{"formula": "hydroxylated monoclinic ZrO2(-111), with 4.5 bridging OH per nm²", "case": "reaction O-H* + Zr(OMe)4 → O-Zr(OMe)3* + MeOH (first ligand exchange), cell area 1.33 nm²", "xc": "r2SCAN+rVV10", "product bond length r(Zr–O) for the newly formed bond [Å]": 1.93}
{"formula": "hydroxylated α-Al2O3(0001), with 15.3 bridging OH per nm²", "case": "reaction O-H* + ZrI4 → O-ZrI3* + HI (first ligand exchange), 1.37 nm² cell", "xc": "r2SCAN+rVV10", "product bond length r(Zr–O) for the newly formed bond [Å]": 1.97}
{"formula": "alpha-cristobalite SiO2 (101) surface, single silanol coverage 4.9 /nm²", "case": "reaction O-Zr(C5H5)(NMe2)2* + OH → O-Zr(C5H5)(NMe2)(OH)* + NMe2 (ligand's substitution by a radical; following O-H* + ZrCp(NMe2)3 → O-Zr(C5H5)(NMe2)2* + HNMe2; the grafted Zr is bonded to one O of the surface), 1.63 nm² supercell", "xc": "r2SCAN+rVV10", "product-state bond length of the newly formed Zr–O bond [Å]": 2.00}